Simulation summary

Task: estimate the HSE06 result for Sr₂OTe (space group #63).
Answer: theoretical energy gap 2.40 eV

Q: What does r2SCAN+rVV10 give for Cu₂IBr₄ (space group #1)?
A: The theoretical energy gap is 0.00 eV.

Task: estimate the HSE06 result for C13H16FNO (space group P21).
Answer: theoretical energy gap 4.78 eV

Q: What does HSE06 give for Mg₃Li₂F₈ (space group #64)?
A: The theoretical energy gap is 9.34 eV.

Task: estimate the HSE06 result for ZnC₄O₄·2H₂O (space group #15).
Answer: theoretical energy gap 5.47 eV

Task: estimate the r2SCAN result for Ga₂CuMg₂ (space group #12).
Answer: theoretical energy gap 0.00 eV

Q: What does HSE06 give for VTaCu₆S₈ (space group #115)?
A: The theoretical energy gap is 2.16 eV.

Q: What does r2SCAN+U give for Li8Mn2Pd2O11 (space group P1)?
A: The theoretical energy gap is 0.91 eV.

Q: What does HSE06 give for ScYTe₂ (space group #160)?
A: The theoretical energy gap is 0.00 eV.

Task: estimate the HSE06 result for KGeICl2 (space group P21/m).
Answer: theoretical energy gap 2.81 eV

Q: What does HSE06 give for Yb2(C3H2O6)3·6H2O (space group R32)?
A: The theoretical energy gap is 4.22 eV.

Q: What does HSE06 give for Sc₃PtNa₃O₈ (space group #166)?
A: The theoretical energy gap is 3.81 eV.

Task: estimate the HSE06 result for Tl₂CsSb₂Cl₉ (space group #164).
Answer: theoretical energy gap 2.67 eV

Q: What does r2SCAN give for Mg3ZnAl3Ge2 (space group P-62m)?
A: The theoretical energy gap is 0.00 eV.

Q: What does r2SCAN+U give for Co₂IO₆ (space group #10)?
A: The theoretical energy gap is 0.91 eV.

Task: estimate the HSE06 result for CaAgF6 (space group C2/m).
Answer: theoretical energy gap 1.98 eV

Q: What does HSE06 give for CeCN₂Cl (space group #11)?
A: The theoretical energy gap is 4.23 eV.

Task: estimate the HSE06 result for Cr3Zn2N (space group P4132).
Answer: theoretical energy gap 0.00 eV

Task: estimate the HSE06 result for Cu₄Te₂SeS (space group #121).
Answer: theoretical energy gap 0.00 eV

Q: What does HSE06 give for TlNbCl6 (space group C2/c)?
A: The theoretical energy gap is 3.17 eV.

Task: estimate the r2SCAN result for ReAcK₂O₆ (space group #225).
Answer: theoretical energy gap 2.09 eV

Q: What does r2SCAN give for RhSrO₂ (space group #63)?
A: The theoretical energy gap is 0.00 eV.

Task: estimate the HSE06 result for magnesium carbonate (space group #150).
Answer: theoretical energy gap 6.98 eV

Task: estimate the r2SCAN+rVV10 result for YSbOSe₂ (space group #129).
Answer: theoretical energy gap 0.00 eV